Simulation summary

rhombohedral Sc4AlN5 (scandium aluminum nitride) (R-3m)
functional: GGA-PBEsol
formation energy: -1.94 eV/atom

monoclinic ZrTiN2 (zirconium titanium nitride) (C2/m)
functional: GGA-PBE
formation energy: -1.70 eV/atom

hexagonal NbC (niobium carbide) (P-6m2)
functional: DFT-LDA
remark: doubtful: it includes the strain energy of another functional's geometry
formation energy: -0.19 eV/atom
experimental value: NbC (NaCl type, Fm-3m): formation enthalpy = -139.8 kJ/mol, or -0.7245 eV/atom

monoclinic Zr2TiMoSe8 (zirconium titanium molybdenum selenide) (P2/m)
functional: rev-vdW-DF2
formation energy: -1.03 eV/atom

monoclinic CoPtPd2Si4 (cobalt platinum palladium silicide) (Pm)
functional: WC
remark: doubtful: it includes the strain energy of another functional's geometry
formation energy: -0.63 eV/atom

SnSb2Se2Te2, sheet
functional: HSE
remark: doubtful
electron affinity: 4.33 eV

LiCuBr2 (lithium copper bromide), nanosheet, uniaxial ΔL/L0 = -1% along the in-plane direction orthogonal to a shortest lattice vector
functional: GGA-PBE
remark: doubtful: the reference from which the result counts may be unsound
electron affinity: 3.16 eV

cubic Sn4Ge3C (P-43m)
functional: SevenNet-0 (machine-learned potential)
volume: 25.9 Å³/atom